Computed values

c-Si, Mn_Si center, charge 0, spin 3/2, about C3v symmetry, nucleus: Si with 4 Si at 2.33 to 2.36 Å, 3.85 Å from the atom with the most spin, mean of 3 alike by PBEsol on HSE06 geometries (remark: may be spin-contaminated; the isotropic part lacks core polarization) => isotropic hyperfine interaction with the ²⁹Si nucleus -4.22 MHz, axial component b of the ²⁹Si hyperfine tensor (A∥ = a + 2b) -0.31 MHz